DFT results

We ran PBEsol on HgZn6Se7 [R3m] and found that its ΔEf is -0.58 eV per atom. When intermetallic Y2ZrCu6 [P6/mmm] is calculated with r2SCAN+D3(BJ)-ATM+SOC, the ΔEf is -0.17 eV per atom. When C2H2N2O [Pnma] is calculated with HSE06+D3(BJ) (remark: doubtful), the electron band mass is 4.16 m_0. We ran PBEsol on ZrRhGa [P-6m2] and found that its lowest optical-branch frequency at the BZ center (negative for an imaginary mode) is 92.40 cm^-1.